* ZrPt2Se3Te3 (space group Cm), two-dimensional crystal, 1 layer thick: rev-vdW-DF2 formation energy -0.49 eV/atom